Calculated properties

Compound, Case, Functional, Remark, Result
5-layer stack of MoS2 in AbA BaB AcA CaC AcA stacking, "anion positions in capital letters, lowest atomic plane first", r²SCAN+rVV10, not checked against measurements, conduction band minimum relative to the vacuum above (at K) -4.444 eV; share of the conduction band minimum on layer 1 from the bottom 0.00 %; share of the conduction band minimum on layer 2 from the bottom 100 %; share of the conduction band minimum on layer 3 from the bottom 0.00 %; share of the conduction band minimum on layer 4 from the bottom 0.00 %; share of the conduction band minimum on layer 5 from the bottom 0.00 %
5-layer stack of BN in Ab Ca Ab Bc Ca stacking, "anion positions in capital letters, lowest atomic plane first", rev-vdW-DF2 with spin-orbit coupling, not checked against measurements, conduction band minimum relative to the vacuum above (at M) -1.598 eV; share of the conduction band minimum on layer 1 from the bottom 1 %; share of the conduction band minimum on layer 2 from the bottom 5 %; share of the conduction band minimum on layer 3 from the bottom 20 %; share of the conduction band minimum on layer 4 from the bottom 40 %; share of the conduction band minimum on layer 5 from the bottom 34 %
5-layer stack of WSe2 in AbA BcB CaC AbA BaB stacking, "anion positions in capital letters, lowest atomic plane first", rev-vdW-DF2 with spin-orbit coupling, not checked against measurements, conduction band minimum relative to the vacuum above (at 0.56 of the way from Γ to K) -4.195 eV; share of the conduction band minimum on layer 1 from the bottom 28 %; share of the conduction band minimum on layer 2 from the bottom 39 %; share of the conduction band minimum on layer 3 from the bottom 24 %; share of the conduction band minimum on layer 4 from the bottom 8 %; share of the conduction band minimum on layer 5 from the bottom 1 %
5-layer stack of WS2 in AbA CaC AcA CaC AcA stacking, "anion positions in capital letters, lowest atomic plane first", HSE06 on r²SCAN+rVV10 geometries, not checked against measurements, conduction band minimum relative to the vacuum above (at 0.53 of the way from Γ to K) -3.844 eV; share of the conduction band minimum on layer 1 from the bottom 5 %; share of the conduction band minimum on layer 2 from the bottom 21 %; share of the conduction band minimum on layer 3 from the bottom 35 %; share of the conduction band minimum on layer 4 from the bottom 29 %; share of the conduction band minimum on layer 5 from the bottom 10 %
5-layer stack of GaS in AbbA CaaC AbbA CaaC AbbA stacking, "anion positions in capital letters, lowest atomic plane first", HSE06 on r²SCAN+rVV10 geometries, not checked against measurements, conduction band minimum relative to the vacuum above (at M) -3.707 eV; share of the conduction band minimum on layer 1 from the bottom 3 %; share of the conduction band minimum on layer 2 from the bottom 22 %; share of the conduction band minimum on layer 3 from the bottom 49 %; share of the conduction band minimum on layer 4 from the bottom 22 %; share of the conduction band minimum on layer 5 from the bottom 3 %
5-layer stack of H-MoTe2 in AbA BcB CaC AbA BcB stacking, "anion positions in capital letters, lowest atomic plane first", rev-vdW-DF2 with spin-orbit coupling, not checked against measurements, conduction band minimum relative to the vacuum above (at 0.63 of the way from Γ to K) -4.292 eV; share of the conduction band minimum on layer 1 from the bottom 29 %; share of the conduction band minimum on layer 2 from the bottom 40 %; share of the conduction band minimum on layer 3 from the bottom 22 %; share of the conduction band minimum on layer 4 from the bottom 7 %; share of the conduction band minimum on layer 5 from the bottom 1 %